Simulation summary

Task: estimate the DFT (r2SCAN) result for cubic Cu3Ta (Pm-3m).
Answer: wavenumber of the lowest-lying optical phonon at the Brillouin zone centre (negative if imaginary) 112.7 cm-1